Crystal  System  Functional  In-O bond length (avg.) [angstrom]  In-C bond length (avg.) [angstrom]  In-N bond length (avg.) [angstrom]  Shortest intermolecular N···H distance [angstrom]  Shortest intermolecular H···H distance [angstrom]  Shortest intermolecular C···H distance [angstrom]
solid In2(C12H26N2O2)2(Me)2 (C12H26N2O2 has SMILES CN(C)CCN(CC(C)(C)[O-])CC(C)(C)[O-])  molecular solid, P21/c, 2 f.u. per primitive cell, assumed isostructural with the aluminum analogue  rev-vdW-DF2  2.151  2.162  2.477  2.61  2.21  2.81